Computed values

1. orthorhombic FeSi₂ (#64), Cu_{Si} center (site 1 of 2), on 1 of 16 sublattice sites: r2SCAN+rVV10 net spin moment of the cell 3 μB, largest spin moment on one atom 1.497 μB
2. tetragonal Y₂Rh₅As₂ (#123), Ni_{Rh} center (14-fold site), on 1 of 20 sublattice sites: PBEsol density of states within about 0.4 eV of the Fermi level 0.530 states/eV per atom